formula & symmetry & method & permittivity at 633 nm (ε1) & permittivity at 633 nm (ε2) \\
\hline
CaNi$_3$Al$_2$ & P6/mmm, #191 & r²SCAN & -10 & 8.5 \\
YMg$_2$GaGe$_2$ & Pmc2$_1$, #26 & r²SCAN & 2.4 & 25 \\